Computed values

Within HSE, a native O interstitial paired with a Si-for-Hf substitution (O_i–Si_Hf) in o-HfO2 (space group Pca21, #29) (charge -1, spin 1/2, about C1 symmetry, nucleus: O with 1 O at 1.98 Å and 3 Hf at 2.03 to 2.19 Å, 1.98 Å from the atom with the most spin) (remark: this charge is never the stable one; the electron may be partly the host's own) is found to have a ¹⁷O isotropic hyperfine coupling constant of -64.8 MHz, a ¹⁷O anisotropic HFCC A_aniso (A∥ = A_iso + 2A_aniso) of -77.0 MHz, a nuclear quadrupole coupling constant of ¹⁷O of -6.54 MHz, a nuclear quadrupole coupling asymmetry η of 0.29, an integrated spin magnetization in the atom's Voronoi volume of 0.464 electrons and an atomic s spin population ρs (PAW sphere) of 0.011 electrons.
Al on Hf's site next to Si on Hf's site in HfZrO4 (space group Pc) (polar orthorhombic phase, Hf and Zr in alternate (001) planes, charge 0, spin 1/2, about C1 symmetry, nucleus: O with 1 Al at 1.83 Å and 1 Zr at 2.15 Å, with the most spin) was studied in r2SCAN on HSE06 geometries (remark: a lower, rearranged state exists; in a test radical the isotropic part was over 25% off the all-electron value), where its ¹⁷O isotropic hyperfine coupling constant equals -86.4 MHz and its ¹⁷O anisotropic HFCC A_aniso (A∥ = A_iso + 2A_aniso) equals -104 MHz.
A Ti-for-Zr substitution paired with a C-for-O substitution (Ti_Zr–C_O) in m-ZrO2 (charge -1, spin 1/2, on the O site with 4 Zr at a mean 2.21 Å, about C1 symmetry, nucleus: O with 3 Zr at 2.05 to 2.17 Å, 2.98 Å from the atom with the most spin) was studied in PBEsol on HSE06 geometries (remark: this charge is never the stable one), where its ¹⁷O isotropic hyperfine coupling constant equals -5.30 MHz, its ¹⁷O anisotropic HFCC A_aniso (A∥ = A_iso + 2A_aniso) equals -3.55 MHz, its nuclear quadrupole coupling constant of ¹⁷O equals -0.57 MHz and its integrated spin magnetization in the atom's Voronoi volume equals 0.026 electrons.
A Ge-for-Al substitution paired with a Ca-for-Al substitution (Ge_Al–Ca_Al) in α-Al2O3 (space group R-3c, #167) (charge +2, spin 1, about C1 symmetry, nucleus: O with 3 Al at 1.86 to 1.93 Å and 1 Ca at 2.14 Å, 2.14 Å from the atom with the most spin) was studied in DD-PBE0 on HSE06 geometries, where its ¹⁷O isotropic hyperfine coupling constant equals -35.5 MHz, its ¹⁷O anisotropic HFCC A_aniso (A∥ = A_iso + 2A_aniso) equals -33.0 MHz, its nuclear quadrupole coupling constant of ¹⁷O equals -6.08 MHz and its integrated spin magnetization in the atom's Voronoi volume equals 0.391 electrons.
A Hf-for-Si substitution paired with a Ge-for-Si substitution (Hf_Si–Ge_Si) in quartz (SiO2) (space group P3221, #154) (charge -1, spin 1/2, about C1 symmetry, nucleus: O with 1 Ge at 1.79 Å and 1 Hf at 1.92 Å, 1.79 Å from the atom with the most spin) was studied in HSE (remark: a lower, rearranged state exists), where its ¹⁷O isotropic hyperfine coupling constant equals -11.4 MHz, its ¹⁷O anisotropic HFCC A_aniso (A∥ = A_iso + 2A_aniso) equals -4.58 MHz, its nuclear quadrupole coupling constant of ¹⁷O equals -3.78 MHz, its nuclear quadrupole coupling asymmetry η equals 0.34, its integrated spin magnetization in the atom's Voronoi volume equals 0.026 electrons and its atomic s spin population ρs (PAW sphere) equals 0.001 electrons.
Within HSE, N on O's site next to interstitial H in MgO (space group Fm-3m) (charge +1, spin 1/2, about Cs symmetry, nucleus: O with 6 Mg at 2.10 to 2.16 Å and 1 H at 2.15 Å, 2.91 Å from the atom with the most spin, mean of 2 alike) is found to have a ¹⁷O isotropic hyperfine coupling constant of -2.47 MHz, a ¹⁷O anisotropic HFCC A_aniso (A∥ = A_iso + 2A_aniso) of -3.91 MHz, a nuclear quadrupole coupling constant of ¹⁷O of 0.74 MHz, a nuclear quadrupole coupling asymmetry η of 0.69, an integrated spin magnetization in the atom's Voronoi volume of 0.021 electrons and a spin-up minus spin-down p occupation in the atom's PAW sphere of 0.018 electrons.
A Ca-for-Y substitution (Ca_Y) in bixbyite Y2O3 (charge 0, spin 1/2, on the Y site with 6 O at a mean 2.28 Å, about C1 symmetry, nucleus: O with 4 Y at 2.22 to 2.37 Å, 2.99 Å from the atom with the most spin) was studied in HSE (remark: a lower, rearranged state exists), where its ¹⁷O isotropic hyperfine coupling constant equals -6.22 MHz, its ¹⁷O anisotropic HFCC A_aniso (A∥ = A_iso + 2A_aniso) equals -6.52 MHz, its nuclear quadrupole coupling constant of ¹⁷O equals 0.96 MHz, its nuclear quadrupole coupling asymmetry η equals 0.40, its integrated spin magnetization in the atom's Voronoi volume equals 0.036 electrons and its atomic s spin population ρs (PAW sphere) equals 0.001 electrons.
Within r2SCAN on HSE06 geometries, H in an interstitial position paired with H in an interstitial position (H_i–H_i) in zircon-type ZrSiO4 (charge -1, spin 1/2, about C1 symmetry, nucleus: O with 1 Si at 1.61 Å and 2 Zr at 2.18 to 2.19 Å, 2.19 Å from the atom with the most spin) (remark: this charge is never the stable one; in a test radical the isotropic part was over 25% off the all-electron value) is found to have a ¹⁷O isotropic hyperfine coupling constant of 1.03 MHz and a ¹⁷O anisotropic HFCC A_aniso (A∥ = A_iso + 2A_aniso) of -1.13 MHz.